MnAu2Al(110) slab (space group Fm-3m), 4.4 Å slab
functional: MACE-MPA-0 (machine-learned potential)
surface formation energy: 0.84 J m⁻²

GeSiO4(100) slab (space group P-42_1m), 6.5 Å slab
functional: PBEsol
remark: doubtful: it includes the strain energy of another functional's geometry
surface formation energy: 1.16 J m⁻²

scheelite-type hafnium germanate(001) slab, 10.4 Å slab
functional: LDA
remark: doubtful: it includes the strain energy of another functional's geometry
surface formation energy: 1.55 J m⁻²

WGeSi(100) slab (space group Cmmm), 9.2 Å slab
functional: MACE-MPA-0 (machine-learned potential)
surface formation energy: 1.47 J m⁻²

Mo (space group Im-3m), (110) surface, 4.5 Å film
functional: r²SCAN+rVV10
remark: doubtful: it includes the strain energy of another functional's geometry
surface formation energy: 3.20 J m⁻²
measured: Mo (bcc, Im-3m): mean surface energy = 2.2 J/m²

LaCu2 (space group P6/mmm), (11-20) surface, 6.4 Å film
functional: PBE+D4
remark: doubtful: it includes the strain energy of another functional's geometry
surface formation energy: 1.44 J m⁻²

InScO3(100) slab (space group C2/m), 5.7 Å slab
functional: LDA
remark: doubtful: it includes the strain energy of another functional's geometry
surface formation energy: 1.21 J m⁻²

cubic strontium disilicide(001) slab, 9.8 Å slab
functional: r2SCAN
surface formation energy: 0.94 J m⁻²

ZrTa2C3 (space group P-3m1), (11-20) surface, 9.6 Å film
functional: LDA
remark: doubtful: it includes the strain energy of another functional's geometry
surface formation energy: 3.70 J m⁻²

WCuAl4(110) slab (space group Cmme), 9.0 Å slab
functional: PET-MAD-S 1.6 (machine-learned potential)
surface formation energy: 1.43 J m⁻²

beta1-NiZn(110) slab, 9.4 Å slab
functional: LDA
remark: doubtful: it includes the strain energy of another functional's geometry
surface formation energy: 2.64 J m⁻²

lead(II) sulfide(11-20) slab (space group P6_3mc), 8.2 Å slab
functional: r2SCAN
surface formation energy: 0.32 J m⁻²

tetragonal tungsten disilicide(110) slab, 11.4 Å slab
functional: PBEsol
surface formation energy: 2.55 J m⁻²

LaIrP(110) slab (space group I4_1md), 7.3 Å slab
functional: r2SCAN
remark: doubtful: it includes the strain energy of another functional's geometry
surface formation energy: 1.15 J m⁻²

PbCdSeTe (space group R3m), (11-20) surface, 8.7 Å film
functional: PBE
surface formation energy: 0.13 J m⁻²

Ga4AlP2As3(11-20) slab (space group R3m), 7.8 Å slab
functional: PET-OMat-S (machine-learned potential)
surface formation energy: 0.62 J m⁻²

tantala(010) slab (space group Cmmm), 6.5 Å slab
functional: MACE-MPA-0 (machine-learned potential)
surface formation energy: 0.70 J m⁻²

W2Si3Ge(010) slab (space group Amm2), 4.6 Å slab
functional: optB86b-vdW
remark: doubtful: it includes the strain energy of another functional's geometry
surface formation energy: 2.31 J m⁻²

wurtzite CdTe (space group P63mc), (10-10) surface, 12.1 Å film
functional: SevenNet-l3i5 (machine-learned potential)
surface formation energy: 0.17 J m⁻²

Zn2PI(11-20) slab (space group P3m1), 8.1 Å slab
functional: PBE
remark: doubtful: it includes the strain energy of another functional's geometry
surface formation energy: 0.23 J m⁻²

Cd2P3Cl (space group C2/c), (001) surface, 11.3 Å film
functional: PBEsol
remark: doubtful: it includes the strain energy of another functional's geometry
surface formation energy: 0.86 J m⁻²

VW3(010) slab (space group Cmmm), 8.9 Å slab
functional: LDA
remark: doubtful: it includes the strain energy of another functional's geometry
surface formation energy: 3.73 J m⁻²

TiW2(010) slab (space group Cmmm), 20.2 Å slab
functional: PBE
surface formation energy: 2.65 J m⁻²

wurtzite mercury selenide(11-20) slab, 4.4 Å slab
functional: PET-MAD-S 1.6+D3(BJ) (machine-learned potential)
surface formation energy: 0.27 J m⁻²

alpha-gallium(III) oxide(0001) slab, 4.5 Å slab
functional: PBE
surface formation energy: 1.00 J m⁻²

monoclinic zirconium dioxide(001) slab (space group P2_1/c), 10.6 Å slab
functional: PBEsol
remark: doubtful: it includes the strain energy of another functional's geometry
surface formation energy: 1.52 J m⁻²
measured: ZrO2 (monoclinic, P21/c): mean surface energy = 3.4 J/m² (surface enthalpy, anhydrous surface, averaged over facets, calorimetry on nanoparticles)

NaYBi (space group I4/mmm), (100) surface, 9.0 Å film
functional: WC
remark: doubtful: it includes the strain energy of another functional's geometry
surface formation energy: 0.87 J m⁻²

In2GaAlAs4(010) slab (space group Cm), 10.5 Å slab
functional: PET-OMAD-S (machine-learned potential)
surface formation energy: 0.59 J m⁻²

NbVC (space group P21/m), (010) surface, 4.5 Å film
functional: SevenNet-0 (machine-learned potential)
surface formation energy: 2.78 J m⁻²

L12 NaPb3(111) slab, 8.4 Å slab
functional: r2SCAN
surface formation energy: 0.34 J m⁻²

AuIn (space group P4/mmm), (110) surface, 13.4 Å film
functional: PET-OMAD-S (machine-learned potential)
surface formation energy: 0.46 J m⁻²

Zr2Ti3N5(001) slab (space group C2/m), 4.9 Å slab
functional: PBE
remark: doubtful: it includes the strain energy of another functional's geometry
surface formation energy: 1.86 J m⁻²